GeLa4Mg3 (space group P4/mmm) by PET-OMAD-S (machine-learned potential) (remark: without LO-TO splitting) -> ω_max(Γ) 189 cm⁻¹
BaClS (space group C2/m) by PET-MAD-S 1.6 (machine-learned potential) (remark: without LO-TO splitting) -> ω_max(Γ) 458 cm⁻¹
Fe2PdMn6 (space group C2/m) by SevenNet-0 (machine-learned potential) (remark: not the ground state; without LO-TO splitting) -> ω_max(Γ) 270 cm⁻¹
Ir4SnZn3 (space group I4/mmm) by SevenNet-0 (machine-learned potential) (remark: without LO-TO splitting) -> ω_max(Γ) 213 cm⁻¹